harmonic transition-state theory on rev-vdW-DF2 gives *CH3CCCCH → *CH2CCCCH + *H over Mo(110) (remark: this method missed its lab check on barriers) a log₁₀ of the forward rate constant kf (s⁻¹) at 200 °C of 7.6, a log₁₀ of the forward rate constant kf (s⁻¹) at 300 °C of 8.5, a log₁₀ of the forward rate constant kf (s⁻¹) at 400 °C of 9.2, a log10 of the reverse rate constant in s⁻¹ at 300 °C, per site at unit coverages of 7.9 and a log10 γ at 300 °C, γ = reaction probability per gas-surface collision of 0.0.

harmonic transition-state theory on RPBE//rev-vdW-DF2 predicts that the reaction Ru(PhEt)(chd)* → Ru(PhEt)* + chd* on Ru(0001) (PhEt: ethylbenzene, chd: 1,3-cyclohexadiene) (remark: the path may rise further; only an estimate, as no saddle converged; the reactant is unbound in this method, so this means little) has a log₁₀ of the forward rate constant kf (s⁻¹) at 200 °C of -4.0, a log₁₀ of the forward rate constant kf (s⁻¹) at 300 °C of -0.9 and a log₁₀ of the forward rate constant kf (s⁻¹) at 400 °C of 1.2.

harmonic transition-state theory on rev-vdW-DF2 gives the reaction CH3NCH* → CH3N* + CH* on Al/Ni-terminated NiAl(110) (remark: this method missed its lab check on barriers) a log₁₀ of the forward rate constant kf (s⁻¹) at 200 °C of 2.7, a log₁₀ of the forward rate constant kf (s⁻¹) at 300 °C of 4.5, a log₁₀ of the forward rate constant kf (s⁻¹) at 400 °C of 5.8 and a log10 of the reverse rate constant in s⁻¹ at 300 °C, per site at unit coverages of 2.6.

harmonic transition-state theory on RPBE//rev-vdW-DF2 gives H elimination from cyclo[CCH2CCHCHCHCHCH]* to give cyclo[CCCH2CCHCHCHCH]* + H* on the Si-terminated (011) face of PtSi (b < a < c) a log₁₀ of the forward rate constant kf (s⁻¹) at 200 °C of -1.4, a log₁₀ of the forward rate constant kf (s⁻¹) at 300 °C of 1.1, a log₁₀ of the forward rate constant kf (s⁻¹) at 400 °C of 2.9 and a log10 of the reverse rate constant in s⁻¹ at 300 °C, per site at unit coverages of 8.3.

harmonic transition-state theory on r²SCAN+rVV10//rev-vdW-DF2 gives breakdown of Ir(CH2CHCH2)(CH2CHCH) already adsorbed on Al/Ir-terminated IrAl(110) into Ir(CH2CHCH2)* and CH2CHCH* (remark: the same calculation in rev-vdW-DF2 missed its lab check on barriers) a log₁₀ of the forward rate constant kf (s⁻¹) at 200 °C of -0.9, a log₁₀ of the forward rate constant kf (s⁻¹) at 300 °C of 1.7, a log₁₀ of the forward rate constant kf (s⁻¹) at 400 °C of 3.5 and a log10 of the reverse rate constant in s⁻¹ at 300 °C, per site at unit coverages of 9.3.

harmonic transition-state theory on RPBE//rev-vdW-DF2 gives (CH3)3CN* → CH3C(CH2)(CH3)N* + H* on the Mo/N-terminated β-Mo2N(001) surface a log₁₀ of the forward rate constant kf (s⁻¹) at 200 °C of 3.9, a log₁₀ of the forward rate constant kf (s⁻¹) at 300 °C of 5.4, a log₁₀ of the forward rate constant kf (s⁻¹) at 400 °C of 6.5 and a log10 of the reverse rate constant in s⁻¹ at 300 °C, per site at unit coverages of 5.6.

harmonic transition-state theory on rev-vdW-DF2 gives the loss of one I atom from adsorbed Al(CH3)ClI to the Al/Sc-terminated Al3Sc(111) surface, leaving Al(CH3)Cl* and I* (remark: this method missed its lab check on barriers) a log₁₀ of the forward rate constant kf (s⁻¹) at 200 °C of 12.1, a log₁₀ of the forward rate constant kf (s⁻¹) at 300 °C of 12.2, a log₁₀ of the forward rate constant kf (s⁻¹) at 400 °C of 12.3, a log10 of the reverse rate constant in s⁻¹ at 300 °C, per site at unit coverages of 10.6 and a log10 γ at 300 °C, γ = reaction probability per gas-surface collision of 0.0.

harmonic transition-state theory on optB88-vdW//rev-vdW-DF2 predicts that the reaction Sc(Me-amd)* → Sc* + Me-amd* on Sc/Si-terminated ScSi(010) (axes c < a < b) (Me-amd: N,N'-dimethylacetamidinate) (remark: the same calculation in rev-vdW-DF2 missed its lab check on barriers; the program warned about an electronic state) has a log₁₀ of the forward rate constant kf (s⁻¹) at 200 °C of -1.8, a log₁₀ of the forward rate constant kf (s⁻¹) at 300 °C of 0.8, a log₁₀ of the forward rate constant kf (s⁻¹) at 400 °C of 2.6 and a log10 of the reverse rate constant in s⁻¹ at 300 °C, per site at unit coverages of 8.6.